DFT results

monoclinic HfWN (Cm, No. 8) by r²SCAN => avg. NN distance at the Hf site (3 neighbors) 2.187 Å
monoclinic Hf4CN (P2/c, No. 13) by GGA-PBE => avg. NN distance at the Hf site (3 neighbors) 2.255 Å